Crystal	Space group	Case	Functional	Remark	Surface energy [J/m2]
triclinic BiMnO(AsO4)	#2	(11-1) face	r2SCAN+U	-	0.59
tetragonal TcBe16Sn15As32	#81	(100) face	r2SCAN	-	0.94
Ti5Al2C3	R-3m	(01-12) surface	PBEsol	-	2.24
Zr2PbC MAX phase	-	(10-10) face	r2SCAN	-	1.48
orthorhombic La8Ir24Ga15Bi	#35	(001) face	r2SCAN	-	1.62
L21 Cu2ZrIn	-	(110) face	r2SCAN	-	1.58
tetragonal TiNb7	#139	(112) face	PBEsol	-	2.42
2H-tungsten disulfide	#194	(10-12) face	r2SCAN+rVV10	-	1.43
η′-Cu6Sn5	-	(11-2) face	r2SCAN	-	0.92
orthorhombic TaNb2B4	#71	(112) face	r2SCAN	-	2.76
orthorhombic SrLaAl3O7	#35	(201) face	r2SCAN	may be polar	1.50
cubic Zr4Cd2N	#227	(311) face	r2SCAN+rVV10	-	1.78